Computed values

* ScTaS4 in P2/m, #10, nanosheet, 2 ML: vdW-DF conduction band minimum below the vacuum level 5.98 eV